DFT results

At the ωB97M-V//ωB97X-D3(BJ) level, the gas-phase dissociative electron attachment e⁻ + AlH(NCO) → AlH⁻ + NCO (remark: not checked against measurements) shows a thermodynamic threshold energy at 0 K of 3.59 eV.
At the CCSD(T)//ωB97X-D3(BJ) level, the gas-phase electron-impact dissociative ionization e + CoI3 → CoI2⁺ + I + 2e (remark: not checked against measurements; some of this molecule's thresholds have a large triples correction; includes a large, rough spin-orbit shift; a ground state's spin is unsure) shows a thermodynamic threshold energy at 0 K of 10.36 eV.
At the CCSD(T)//ωB97X-D3(BJ) level, the gas-phase ion-pair formation e⁻ + GeH3(vinyl) → GeH3⁻ + C2H3⁺ + e⁻ (remark: not checked against measurements) shows a thermodynamic threshold energy at 0 K of 10.67 eV.
At the CCSD(T)//ωB97X-D3(BJ) level, the BHF + Cl⁺ + 2e⁻ channel in the electron ionization of gas-phase BHFCl (remark: not checked against measurements) shows a thermodynamic threshold energy at 0 K of 18.18 eV.
At the PBE0-D3(BJ)//ωB97X-D3(BJ) level, the NH2⁻ + P(NH2)2 fragmentation channel in DEA to gaseous P(NH2)3 (remark: not checked against measurements) shows a thermodynamic threshold energy at 0 K of 2.84 eV.
At the CCSD(T)//ωB97X-D3(BJ) level, the gas-phase ion-pair formation e⁻ + IrBr(CO) → IrBr⁻ + CO⁺ + e⁻ (remark: not checked against measurements; a ground state's spin is unsure) shows a thermodynamic threshold energy at 0 K of 14.42 eV.
At the r²SCAN-D4//ωB97X-D3(BJ) level, the gas-phase dissociative electron attachment e⁻ + AsH2(iPr) → AsH2⁻ + iPr (remark: not checked against measurements) shows a thermodynamic threshold energy at 0 K of 1.04 eV.
At the r²SCAN-D4//ωB97X-D3(BJ) level, the gas-phase ion-pair dissociation e⁻ + GeHF3 → GeF3⁺ + H⁻ + e⁻ (remark: not checked against measurements) shows a thermodynamic threshold energy at 0 K of 12.98 eV.
According to ωB97M-V//ωB97X-D3(BJ), the gas-phase electron-impact dissociative ionization e + WHCl → WCl⁺ + H + 2e (remark: not checked against measurements) has a thermodynamic threshold energy at 0 K of 10.94 eV.
At the B2GP-PLYP-D3(BJ)//ωB97X-D3(BJ) level, the gas-phase ion-pair formation e⁻ + GaCl(OMe) → Ga(OMe)⁺ + Cl⁻ + e⁻ (remark: not checked against measurements) shows a thermodynamic threshold energy at 0 K of 7.68 eV.
At the r²SCAN-D4//ωB97X-D3(BJ) level, the gas-phase ion-pair dissociation e⁻ + GaClBr2 → GaBr2⁺ + Cl⁻ + e⁻ (remark: not checked against measurements) shows a thermodynamic threshold energy at 0 K of 8.37 eV.
At the r²SCAN-D4//ωB97X-D3(BJ) level, the gas-phase dissociative ionization e⁻ + GaCpCl2 → GaCpCl⁺ + Cl + 2 e⁻ (remark: not checked against measurements) shows a thermodynamic threshold energy at 0 K of 10.77 eV.
According to B2GP-PLYP-D3(BJ)//ωB97X-D3(BJ), the gas-phase dissociative ionization e⁻ + Si(OMe)2(OtBu) → Si(OMe)2⁺ + OtBu + 2 e⁻ (remark: not checked against measurements) has a thermodynamic threshold energy at 0 K of 11.38 eV.
According to ωB97M-V//ωB97X-D3(BJ), the gas-phase electron-impact dissociative ionization e + CClBr3 → CClBr2⁺ + Br + 2e has a thermodynamic threshold energy at 0 K of 10.05 eV.
According to PBE0-D3(BJ)//ωB97X-D3(BJ), the gas-phase dissociative electron attachment e⁻ + Zr(allyl)Cl3 → Zr(allyl)Cl2⁻ + Cl (remark: not checked against measurements) has a thermodynamic threshold energy at 0 K of 3.07 eV.
At the r²SCAN-D4//ωB97X-D3(BJ) level, the gas-phase dissociative electron attachment e⁻ + AlHBr → AlBr + H⁻ (remark: not checked against measurements) shows a thermodynamic threshold energy at 0 K of 1.08 eV.
At the CCSD(T)//ωB97X-D3(BJ) level, the gas-phase dissociative ionization e⁻ + Bi(NMe2) → Bi⁺ + NMe2 + 2 e⁻ (remark: not checked against measurements; a ground state's spin is unsure; an atom's spin-orbit lowering may be too small) shows a thermodynamic threshold energy at 0 K of 8.77 eV.
At the ωB97M-V//ωB97X-D3(BJ) level, the gas-phase electron-impact dissociative ionization e + BFI2 → BI2⁺ + F + 2e (remark: not checked against measurements) shows a thermodynamic threshold energy at 0 K of 13.75 eV.
At the B2GP-PLYP-D3(BJ)//ωB97X-D3(BJ) level, the gas-phase ion-pair formation e⁻ + SiCl2(NEtMe) → SiCl(NEtMe)⁺ + Cl⁻ + e⁻ (remark: not checked against measurements) shows a thermodynamic threshold energy at 0 K of 7.49 eV.
According to CCSD(T)//ωB97X-D3(BJ), the gas-phase dissociative electron attachment e⁻ + SiH3(NHMe) → SiH3⁻ + NHMe (remark: not checked against measurements) has a thermodynamic threshold energy at 0 K of 2.70 eV.
At the CCSD(T)//ωB97X-D3(BJ) level, the gas-phase electron-impact dissociative ionization e + TaOCl2 → TaCl2⁺ + O + 2e (remark: not checked against measurements) shows a thermodynamic threshold energy at 0 K of 15.96 eV.
At the ωB97M-V//ωB97X-D3(BJ) level, the process e⁻ + CH3CF2CH3 → CH3CF2⁻ + CH3 (DEA, gas phase) (parent molecule: 2,2-difluoropropane) (remark: not checked against measurements) shows a thermodynamic threshold energy at 0 K of 3.34 eV.
At the CCSD(T)//ωB97X-D3(BJ) level, the process e⁻ + RuF2(OH) → RuF2⁻ + OH (DEA, gas phase) (remark: not checked against measurements) shows a thermodynamic threshold energy at 0 K of 0.39 eV.
According to PBE0-D3(BJ)//ωB97X-D3(BJ), the gas-phase ion-pair formation e⁻ + Ru(dmbd)(CO) → Ru(CO)⁻ + dmbd⁺ + e⁻ (dmbd: 2,3-dimethylbutadiene) (remark: not checked against measurements) has a thermodynamic threshold energy at 0 K of 9.88 eV.
At the PBE0-D3(BJ)//ωB97X-D3(BJ) level, the Si(NH2)2 + H⁺ + 2e⁻ channel in the electron ionization of gas-phase SiH(NH2)2 (remark: not checked against measurements) shows a thermodynamic threshold energy at 0 K of 15.41 eV.
According to ωB97M-V//ωB97X-D3(BJ), the gas-phase dissociative electron attachment e⁻ + Ru(allyl)Cl(CO)2 → Ru(allyl)Cl(CO)⁻ + CO (remark: not checked against measurements) has a thermodynamic threshold energy at 0 K of -0.63 eV.
At the CCSD(T)//ωB97X-D3(BJ) level, the gas-phase ion-pair formation e⁻ + TiOBr → TiBr⁺ + O⁻ + e⁻ (remark: not checked against measurements; some of this molecule's thresholds have a large triples correction) shows a thermodynamic threshold energy at 0 K of 12.85 eV.
At the CCSD(T)//ωB97X-D3(BJ) level, the reaction GeCl2I(g) + e⁻ → GeCl2(g) + I⁻(g) (remark: not checked against measurements) shows a thermodynamic threshold energy at 0 K of -2.23 eV.
According to B2GP-PLYP-D3(BJ)//ωB97X-D3(BJ), the electron-induced fragmentation of a free Al(CF3) molecule into a singly charged aluminum cation, neutral CF3 and 2 outgoing electrons (remark: not checked against measurements) has a thermodynamic threshold energy at 0 K of 8.88 eV.
At the CCSD(T)//ωB97X-D3(BJ) level, the gas-phase dissociative ionization e⁻ + SrBr → Sr + Br⁺ + 2 e⁻ (remark: not checked against measurements) shows a thermodynamic threshold energy at 0 K of 15.22 eV.
At the CCSD(T)//ωB97X-D3(BJ) level, the CCl2I + F⁺ + 2e⁻ channel in the electron ionization of gas-phase CFCl2I shows a thermodynamic threshold energy at 0 K of 21.72 eV.
At the CCSD(T)//ωB97X-D3(BJ) level, the gas-phase dissociative electron attachment e⁻ + HfMeF → HfF + CH3⁻ (remark: not checked against measurements; the spin-orbit correction may lower a closed shell slightly too much) shows a thermodynamic threshold energy at 0 K of 2.88 eV.